DFT results

crystal; system; functional; remark; result
clean ruthenium (0001) surface; "HfCl4 adsorbed on a full inhibitor layer of 1,3-dimethylimidazol-2-ylidene (bound by IMe → C5H7N2* + ½ H2; 3.8 per nm²), less one molecule per cell,, surface cell area 1.57 nm², p = 10 Pa"; transition-state theory on r²SCAN+rVV10; "not checked against measurements; with estimated vibrations"; log10 of the equilibrium fractional coverage by the intact molecule, ignoring reactions (250 °C) 0.0
a-SiO2 with an OH site density of 4.1 sites/nm²; "bis(cyclopentadienyl)ruthenium adsorbed on a full inhibitor layer of butylphosphonic acid (bound by BuPO3H2 + OH* → PC4H10O3* + H2O; 3.4 per nm²), less one molecule per cell,, surface cell area 1.45 nm², p = 10 Pa"; transition-state theory on HSE06-D3(BJ)//r²SCAN+rVV10; "not checked against measurements; one patch of a glass that a learned potential made; the slab has a lower form; with estimated vibrations"; log10 of the equilibrium fractional coverage by the intact molecule, ignoring reactions (250 °C) -3.8
clean molybdenum (110) surface; "MoCl5 adsorbed on a full inhibitor layer of hexafluoroacetylacetone (enol) (bound by Hhfac → C5HO2F6* + ½ H2; 2.6 per nm²), surface cell area 1.54 nm², p = 10 Pa"; transition-state theory on rev-vdW-DF2//r²SCAN+rVV10; "not checked against measurements; the adsorbed precursor has a lower state, perhaps behind a barrier; with estimated vibrations"; log10 of the equilibrium fractional coverage by the intact molecule, ignoring reactions (400 °C) -10.7
amorphous Al2O3 with 7.2 F per nm²; aniline adsorbed, 1.11 nm² cell, gas at 10 Pa; transition-state theory on rev-vdW-DF2//r²SCAN+rVV10; "not checked against measurements; includes a rearrangement of the surface; one patch of a glass that a learned potential made; the slab has a lower form"; log10 of the equilibrium fractional coverage by the intact molecule, ignoring reactions (250 °C) 0.0
clean TiN(100) surface; "MoO2Cl2 adsorbed on a full inhibitor layer of hexamethyldisilazane (bound by SiMe3(NHSiMe3) → Si2C6H18N* + ½ H2; 1.7 per nm²), surface cell area 1.78 nm², p = 10 Pa"; transition-state theory on r²SCAN+rVV10; "not checked against measurements; its electronic state is in doubt; with estimated vibrations"; log10 of the equilibrium fractional coverage by the intact molecule, ignoring reactions (400 °C) 0.0
a-HfO2 with an OH site density of 6.7 sites/nm²; butanal adsorbed, surface cell area 1.19 nm², p = 10 Pa; transition-state theory on optB88-vdW//r²SCAN+rVV10; "not checked against measurements; one patch of a glass that a learned potential made"; log10 of the equilibrium fractional coverage by the intact molecule, ignoring reactions (250 °C) -2.5
clean tungsten (110) surface; "tetrakis(ethylmethylamido)hafnium adsorbed on a full inhibitor layer of acetic acid (bound by AcOH → C2H3O2* + ½ H2; 7.4 per nm²), surface cell area 1.48 nm², p = 10 Pa"; transition-state theory on rev-vdW-DF2//r²SCAN+rVV10; "not checked against measurements; with estimated vibrations"; log10 of the equilibrium fractional coverage by the intact molecule, ignoring reactions (250 °C) -12.0
non-crystalline Si3N4 with 4.3 surface NH2 and 4.3 surface NH per square nanometer; "tetraisopropoxohafnium adsorbed on a full inhibitor layer of acetylacetone (enol) (bound by Hacac + NH2* → C5H7O2* + NH3; 3.4 per nm²), less one molecule per cell,, surface cell area 1.16 nm², p = 10 Pa"; transition-state theory on HSE06-D3(BJ)//r²SCAN+rVV10; "not checked against measurements; crowded by its periodic images; one patch of a glass that a learned potential made; the slab has a lower form; with estimated vibrations"; log10 of the equilibrium fractional coverage by the intact molecule, ignoring reactions (250 °C) -7.3